Simulation summary

r²SCAN run on Sc4AuInC2 (space group P-6m2, hexagonal) finished: spectral reflectance R(λ) at 450 nm = 47 %, spectral reflectance R(λ) at 550 nm = 50 %, spectral reflectance R(λ) at 633 nm = 45 %, spectral reflectance R(λ) at 650 nm = 44 %
r²SCAN run on LuCu3Al2 (space group Cmmm) finished: spectral reflectance R(λ) at 450 nm = 46 %, spectral reflectance R(λ) at 550 nm = 48 %, spectral reflectance R(λ) at 633 nm = 52 %, spectral reflectance R(λ) at 650 nm = 53 %
r²SCAN run on Nb3AlC (space group Cmcm, orthorhombic) finished: spectral reflectance R(λ) at 450 nm = 51 %, spectral reflectance R(λ) at 550 nm = 51 %, spectral reflectance R(λ) at 633 nm = 53 %, spectral reflectance R(λ) at 650 nm = 53 %
r²SCAN+rVV10 run on Ca3Rh2Bi3 (space group Cmcm, orthorhombic) finished: spectral reflectance R(λ) at 450 nm = 37 %, spectral reflectance R(λ) at 550 nm = 42 %, spectral reflectance R(λ) at 633 nm = 47 %, spectral reflectance R(λ) at 650 nm = 48 %